DFT results

DFT-r2SCAN predicts that an O atom (bonded to 1 Ga and 2 Zn; 3.84 Å from the defect) at an O vacancy holding two H (charge +2; as one H on metal and a hydroxyl; the missing O was bonded to 2 In and 1 Zn; nearest metals In at 2.1 Å, In at 2.1 Å, Zn at 2.6 Å, Zn at 3.6 Å and Zn at 3.6 Å) in InGaZnO4 (amorphous, low density, 5.53 g/cm³) (remark: such values missed their lab check; a learned potential made the glass) has an oxygen-17 quadrupolar coupling C_Q of 4.53 MHz and a quadrupolar asymmetry parameter η_Q of 0.63.